DFT results

Task: estimate the PBEsol result for TlNa$_4$Cl$_4$Br (C2/m).
Answer: cell parameter a 7.059 Å, unit cell dimension b 4.076 Å, unit-cell parameter c 17.24 Å, density ρ 3.501 g/cm^3, mean NN distance 2.869 Å and Cl–neighbour distance averaged over the 6 closest atoms 2.906 Å